The initial uptake of tricarbonyl(trimethylenemethane)ruthenium after the inhibitor butanal (100 Pa; a layer with a one-molecule gap in each cell wherever it stays) on clean C54 TiSi2(001) versus amorphous SiO2 with 4.1 OH groups per nm² (partial pressure of the precursor: 10 Pa) was studied in transition-state theory on r2SCAN+rVV10 (no better than guessing on published processes) (remark: this method missed its lab check on sticking probabilities; first steps on ideal surfaces, not a film's selectivity; one patch of a glass that a learned potential made; the limits are for a further step that takes 1 s or no time; the reference surface relaxed to a lower form; the slab has a lower form; this approach missed its lab check on selectivity; uptake on TiSi2(001) may be too low), where its log₁₀ of uptake rate on TiSi2(001) over SiO2 (lower limit, 250 °C) equals -9.1 and its upper end of the estimated range of log10 of the TiSi2(001)-to-SiO2 uptake rate ratio at 250 °C equals -7.6.